Compound  Space group  System  Theory  Remark  a_iso(⁹¹Zr) [MHz]
monoclinic ZrO2  P21/c  Cl on O's site next to a vacancy of O, charge -2, spin 1/2, on the O site with 4 Zr at a mean 2.21 Å and the O site with 3 Zr at a mean 2.09 Å, about C1 symmetry, nucleus: Zr with 7 O at 2.06 to 2.25 Å, 3.44 Å from the atom with the most spin  r2SCAN on HSE06 geometries  hardly checked against measurements for such a metal; much of the isotropic part may be the PAW potential's error; the isotropic part is numerically unsure by about 3 MHz; the orbital term is left out, and may be large; the isotropic part lacks core polarization; in a test radical the isotropic part was over 25% off the all-electron value  -3.72